Calculated properties

Ag2MgSr2 in P4/mbm, No. 127
functional: r²SCAN
ωp: 4.27 eV
√⟨v_F²⟩: 5.89 ×10⁵ m/s
product of resistivity and mean free path: 17.4 ×10⁻¹⁶ Ω m²
ωp,min: 3.93 eV
maximum plasma energy ħω_p: 4.43 eV
ρ × λ (best axis): 16.4 ×10⁻¹⁶ Ω m²

Fe4TiZr in F-43m, No. 216
functional: r²SCAN
ωp: 3.92 eV
√⟨v_F²⟩: 3.48 ×10⁵ m/s
product of resistivity and mean free path: 12.0 ×10⁻¹⁶ Ω m²
transport spin polarisation: 17 %